Q: What does r2SCAN+rVV10 give for tetragonal barium tetrafluorostannate?
A: The ρ_calc is 5.49 g/cm3, the E_hull (compound itself excluded from the hull) is -40 meV atom⁻¹ and the atomisation energy per atom is 4.93 eV/atom.
As measured, BaSnF4 (P4/nmm) has a density of 5.15 g/cm³ (tetragonal, X-ray density).

Q: What does r2SCAN+U give for double perovskite Sr₂NiIrO₆ (P2₁/c)?
A: The ρ_calc is 7.12 g/cm3 and the E_hull (compound itself excluded from the hull) is -40 meV atom⁻¹.